{"compound": "carbon", "space_group": "Fd-3m", "system": "(110) slab, hydrogen-terminated film, 7.5 Å thick", "method": "DFT-PBE", "electron affinity [eV]": 1.05}
{"compound": "Co2NiSi6", "space_group": "P-3m1", "system": "(11-20) slab, d_slab = 5.7 Å", "method": "DFT-PBEsol", "specific surface energy [J/m^2]": 1.89}